DFT results

K₂BiNbO₆ (space group Fm3̄m) by DFT-PBEsol -> E_f -1.9 eV atom⁻¹
WSSe (space group R3m) by r2SCAN+D3(BJ) -> E_f -0.8 eV atom⁻¹
HfWZr₂S₈ (space group C2/m) by rSCAN (remark: doubtful: it includes the strain energy of another functional's geometry) -> E_f -1.5 eV atom⁻¹
LuNi₂B₂C (space group I4/mmm) by r2SCAN+rVV10 (remark: doubtful: it includes the strain energy of another functional's geometry) -> E_f -0.6 eV atom⁻¹